Calculations on an O atom (bonded to 1 In, 1 Ga and 2 Zn; 2.88 Å from the defect) at an O vacancy holding two H (charge +2; as one H on metal and a hydroxyl; the missing O was bonded to 1 In, 1 Ga and 2 Zn; nearest metals Zn at 2.0 Å, Zn at 2.0 Å, In at 2.2 Å, Ga at 2.4 Å and Zn at 3.4 Å) in amorphous multicomponent oxide with In, Ga and Zn cations in a mole ratio of 1:1:2 with HSE06 on r2SCAN geometries (remark: such values missed their lab check; a learned potential made the glass) yield an electric quadrupole coupling constant C_Q of the O-17 nucleus of -2.77 MHz.